Calculated properties

crystal, symmetry, system, theory, remark, result, experiment
magnesium oxide, P6₃mc, "(101̄0) facet, 11.3 Å thin film", DFT-PBEsol, -, electron affinity (EA) 3.1 eV, "MgO (rocksalt, Fm-3m): electron affinity 0.85 eV (300 K)"
eta-carbide-type Ti₄Ni₂O, -, "Cu-for-Ni substitution, 1 in every 8 substituted", HISS, -, total spin moment m_s of the cell 13.82 Bohr magnetons; maximum local spin moment 0.677 Bohr magnetons, -
Sc₄Rh₅In, P4/mmm, -, vdW-DF2, doubtful: it includes the strain energy of another functional's geometry, enthalpy of formation -0.9 eV atom⁻¹, -
Ga₅AlN₂P₄, Cm, "neutral P on the Ga site (site 5 of 5), 36-atom simulation cell", DFT-r2SCAN, -, largest atomic shift in the host crystal 0.251 angstrom, -